{"compound": "an O vacancy near the interface of HfO2/SiO2 on Si(001) (model 2)", "system": "2.8 Å into the amorphous SiO2 from interface 3, the second interface of SiO2 with HfO2, at a site bonded to 2 Si", "method": "TASK", "remark": "one site in one model; one charge is only metastable; the carrier is trapped on other atoms nearby; its rebonding leaves an atom further out short of a bond; the defect moves or rebonds away from this site; not converged with the cell's size; the same calculation in HSE06 missed its lab check", "(+1/0) charge transition level above the Si VBM [eV]": -2.59}
{"compound": "oxygen vacancy near the SiO2/Si(111) interface", "system": "at a depth of 2.5 Å in amorphous SiO2 from interface 2, 2-fold coordinated by Si", "method": "hybrid DFT (HSE06)", "remark": "one site in one model; one charge is only metastable; the carrier is trapped on other atoms nearby; its rebonding leaves an atom further out short of a bond; the defect moves or rebonds away from this site; this method missed its lab check", "(+1/0) charge transition level above the Si VBM [eV]": -2.23, "(+1/0) charge transition level above the VBM of amorphous SiO2 [eV]": 1.39}
{"compound": "near-interfacial V_Si center in a Si4O5N2-on-Si(001) stack", "system": "site bonded to 2 O + 2 Si, 0.6 Å into Si from interface 2", "method": "DFT (r2SCAN)", "remark": "one site in one model; one charge is only metastable; includes a wider rearrangement of the stack; the carrier is trapped on other atoms nearby; the same calculation in HSE06 missed its lab check", "(+1/0) charge transition level above the Si VBM [eV]": -0.80}